Computed values

| formula | symmetry | case | functional | remark | result |
|---|---|---|---|---|---|
| CaHfO3 | Imma | neutral O-site vacancy (V_{O}) (3-fold site), 30-atom cell, chemical potentials of the pure elements | vdW-DF | doubtful: it includes the strain energy of another functional's geometry | E_f 7.11 eV |
| ordered Hf0.5Ti0.5Au4Zn3 | Cmmm | - | DFT-r2SCAN | - | ρ 13.99 g/cm³; ⟨d_NN⟩ 2.743 Å; lattice parameter along the a axis 6.785 Å; lattice parameter b 13.23 Å; cell length c 5.802 Å; average distance from Ti to its 12 nearest neighbors 2.917 Å |
| CaLaPd4Ga2 | P-6m2 | - | DFT-PBEsol | - | heat of formation -0.77 eV/atom |
| MgSc2Hf | R-3m | (10-10) surface, 5.5 Å film | r²SCAN+SOC | - | theoretical band gap E_g 0.00 eV |
| TaAlN2 | P3m1 | (11-20) slab, 6.2 Å slab | PET-OMat-S (machine-learned potential) | - | surface energy per unit area 1.51 J m-2 |
| HfZr2N3 | P-6m2 | neutral Zr-site vacancy (V_{Zr}) (site 3 of 3), 48-atom cell, chemical potentials of the pure elements | mBEEF | doubtful: it includes the strain energy of another functional's geometry | E_f 3.76 eV |
| ordered Mg0.75Zn0.25O | Imm2 | (100) slab, 7.0 Å slab | r²SCAN+D3(BJ) | - | theoretical lowest direct bandgap 2.852 eV |
| Fe3RhCo2 | P4/mmm | (110) slab, 4.0 Å slab | DFT-PBEsol | - | surface energy per unit area 2.45 J m-2 |
| WPt8 | I4/mmm | (001) slab, 7.8 Å slab | DFT-HSE06 | - | workfunction 5.46 eV |
| Nb3W4 | R-3m | (10-11) surface, 7.7 Å film | DFT-r2SCAN | - | ⟨d_NN⟩ 2.610 Å; film thickness (nucleus to nucleus) 6.544 Å; closest atom–atom distance 2.500 Å |
| LiCl2 | P-1 | - | evGW@r²SCAN | - | theoretical widest gap in the density of states around E_F 6.885 eV; theoretical gap between the highest occupied and lowest unoccupied levels 6.885 eV |
| Pd3Te4 | R-3m | - | PET-OMAD-S (machine-learned potential) | - | min. optical phonon freq. at Γ (imag. as negative) 29.69 cm⁻¹ |
| OsRuP4 | P2/m | (110) slab, 5.0 Å slab | BLYP | - | ionization potential (IP) 4.34 eV |
| NaNiO2 | Pmmn | (100) slab, 4.2 Å slab | DFT-PBEsol | doubtful | workfunction 4.15 eV |
| UNi2Al3 | Cmmm | Zr substituting for U, 1 in 6 | SOGGA11 | - | electron spin polarization in an energy window around E_F 8.44 %; net magnetic moment of the simulation cell (spin only) 1.553 μ_B |
| SrCa2P2 | P-3m1 | - | PET-MAD-S 1.6 (machine-learned potential) | - | G_VRH 24.34 GPa; Young's modulus E in the Hill approximation 61.18 GPa; Poisson's ratio ν_H in the Hill approximation 0.257; polycrystalline longitudinal sound velocity 5.284 km/s; transverse acoustic velocity v_T in polycrystalline form 3.022 km/s; Debye temperature (elastic) 326.8 K |
| Y3Zn2Ga | P4/mmm | - | DFT-PBEsol | - | N(E) within ~0.2 eV of E_F 0.889 states/eV per atom; G_VRH 38.65 GPa; Young's modulus E in the Hill approximation 97.71 GPa; elastic stiffness constant C11 100.6 GPa; elastic stiffness constant C12 49.92 GPa; elastic stiffness constant C13 54.96 GPa |
| SrIrZnO5 | C2/c | neutral Sr-on-Zn antisite, 32-atom cell | DFT-r2SCAN | doubtful | N(E) within ~0.4 eV of E_F 0.202 states/eV per atom; electron spin polarization in an energy window around E_F 28.66 %; net magnetic moment of the simulation cell (spin only) 11.96 μ_B |
| La6PS5 | C2/m | (010) slab, 6.2 Å slab | DFT-PBEsol | - | workfunction 2.31 eV |
| Pt2Si | P31m | Pb incorporated on the Si sublattice (Pb_{Si}) (9-fold site), 1 out of 9 | DFT-PBEsol | - | N(E) within ~0.4 eV of E_F 0.196 states/eV per atom |
| Mg2Pb3Se3TeS | Imm2 | - | PET-OMat-S (machine-learned potential) | - | heat of formation -0.71 eV/atom |
| ordered TiTa0.5Nb0.5C2 | I4/mmm | P incorporated on the C sublattice (P_{C}) (next to 2 Nb, 2 Ta and 2 Ti), 1 out of 16 | DFT (LDA) | - | N(E) within ~0.4 eV of E_F 0.306 states/eV per atom |
| ordered EuMg2Si0.5Ge1.5 | Amm2 | - | PET-OMat-S (machine-learned potential) | - | heat of formation -0.46 eV/atom |
| SbSe | Cm | - | OFR2 | - | theoretical band gap E_g 0.00 eV |